First-principles data

Crystal, Space group, Functional, Result
CaNi4B, No. 191, r2SCAN meta-GGA, interband contribution to ε2 at 3 eV 11; interband contribution to ε2 at 5 eV 6.6
Ti2NbSi, No. 63, r2SCAN meta-GGA, interband contribution to ε2 at 0.5 eV 68; interband contribution to ε2 at 0.75 eV 54; interband contribution to ε2 at 1 eV 33; interband contribution to ε2 at 1.25 eV 33; interband contribution to ε2 at 1.5 eV 29; interband contribution to ε2 at 2 eV 24
Sc3Au2Hg3, No. 189, r2SCAN meta-GGA, interband contribution to ε2 at 0.5 eV 48; interband contribution to ε2 at 0.75 eV 35; interband contribution to ε2 at 1 eV 34; interband contribution to ε2 at 1.25 eV 25; interband contribution to ε2 at 1.5 eV 21; interband contribution to ε2 at 2 eV 15
YRh5P2, No. 71, r2SCAN meta-GGA, interband contribution to ε2 at 3 eV 15; interband contribution to ε2 at 5 eV 7.6
CdMn7O12, No. 204, r²SCAN+U, interband contribution to ε2 at 0.5 eV 7.7; interband contribution to ε2 at 0.75 eV 8.8; interband contribution to ε2 at 1 eV 7.7; interband contribution to ε2 at 1.25 eV 4.5; interband contribution to ε2 at 1.5 eV 2.6; interband contribution to ε2 at 2 eV 2.6
Au8Zn, No. 71, r2SCAN meta-GGA, interband contribution to ε2 at 3 eV 8.8; interband contribution to ε2 at 5 eV 4.5
Pd2CuAg, R-3m, r2SCAN meta-GGA, interband contribution to ε2 at 3 eV 9.7; interband contribution to ε2 at 5 eV 5.3
Y2Ni3ZnSi4, No. 115, r2SCAN meta-GGA, interband contribution to ε2 at 0.5 eV 56; interband contribution to ε2 at 0.75 eV 28; interband contribution to ε2 at 1 eV 23; interband contribution to ε2 at 1.25 eV 19; interband contribution to ε2 at 1.5 eV 13; interband contribution to ε2 at 2 eV 13
Rh3Zn2, No. 123, r2SCAN meta-GGA, interband contribution to ε2 at 3 eV 12; interband contribution to ε2 at 5 eV 4.9
BaAg2SnGe, No. 107, r2SCAN meta-GGA, interband contribution to ε2 at 3 eV 9.8; interband contribution to ε2 at 5 eV 6.8
GdSiI, P-3m1, r²SCAN+rVV10, interband contribution to ε2 at 3 eV 5.9; interband contribution to ε2 at 5 eV 5.9
Ca5Au6In, No. 71, r2SCAN meta-GGA, interband contribution to ε2 at 3 eV 6.3; interband contribution to ε2 at 5 eV 4.5
Hf2PdPt, No. 31, r2SCAN meta-GGA, interband contribution to ε2 at 0.5 eV 61; interband contribution to ε2 at 0.75 eV 41; interband contribution to ε2 at 1 eV 27; interband contribution to ε2 at 1.25 eV 24; interband contribution to ε2 at 1.5 eV 21; interband contribution to ε2 at 2 eV 19
ZrRh4Zn2Ga, No. 123, r2SCAN meta-GGA, interband contribution to ε2 at 0.5 eV 25; interband contribution to ε2 at 0.75 eV 26; interband contribution to ε2 at 1 eV 23; interband contribution to ε2 at 1.25 eV 24; interband contribution to ε2 at 1.5 eV 24; interband contribution to ε2 at 2 eV 20
Mg2Rh4InGe, No. 123, r2SCAN meta-GGA, interband contribution to ε2 at 0.5 eV 22; interband contribution to ε2 at 0.75 eV 20; interband contribution to ε2 at 1 eV 24; interband contribution to ε2 at 1.25 eV 26; interband contribution to ε2 at 1.5 eV 23; interband contribution to ε2 at 2 eV 19
Zr2AuZn2, C2/m, r2SCAN meta-GGA, interband contribution to ε2 at 3 eV 11; interband contribution to ε2 at 5 eV 9.2
BaPd5P2, Immm, r2SCAN meta-GGA, interband contribution to ε2 at 0.5 eV 51; interband contribution to ε2 at 0.75 eV 30; interband contribution to ε2 at 1 eV 17; interband contribution to ε2 at 1.25 eV 13; interband contribution to ε2 at 1.5 eV 11; interband contribution to ε2 at 2 eV 11
HfZr2Cu4Si4, No. 71, r2SCAN meta-GGA, interband contribution to ε2 at 0.5 eV 47; interband contribution to ε2 at 0.75 eV 22; interband contribution to ε2 at 1 eV 22; interband contribution to ε2 at 1.25 eV 19; interband contribution to ε2 at 1.5 eV 17; interband contribution to ε2 at 2 eV 20
Ta5Nb5Mo2, C2/m, r2SCAN meta-GGA, interband contribution to ε2 at 0.5 eV 93; interband contribution to ε2 at 0.75 eV 35; interband contribution to ε2 at 1 eV 17; interband contribution to ε2 at 1.25 eV 14; interband contribution to ε2 at 1.5 eV 15; interband contribution to ε2 at 2 eV 17
TaMnNi2, No. 123, r2SCAN meta-GGA, interband contribution to ε2 at 3 eV 24; interband contribution to ε2 at 5 eV 10
Ti10GaSb6, No. 162, r2SCAN meta-GGA, interband contribution to ε2 at 3 eV 11; interband contribution to ε2 at 5 eV 12
Ta2Be3Al, No. 194, r2SCAN meta-GGA, interband contribution to ε2 at 0.5 eV 47; interband contribution to ε2 at 0.75 eV 55; interband contribution to ε2 at 1 eV 35; interband contribution to ε2 at 1.25 eV 25; interband contribution to ε2 at 1.5 eV 22; interband contribution to ε2 at 2 eV 22
Mn3Ru4Ga, No. 47, r2SCAN meta-GGA, interband contribution to ε2 at 0.5 eV 74; interband contribution to ε2 at 0.75 eV 81; interband contribution to ε2 at 1 eV 53; interband contribution to ε2 at 1.25 eV 39; interband contribution to ε2 at 1.5 eV 31; interband contribution to ε2 at 2 eV 26
ScCo4Sn2Ge4, No. 121, r2SCAN meta-GGA, interband contribution to ε2 at 3 eV 18; interband contribution to ε2 at 5 eV 15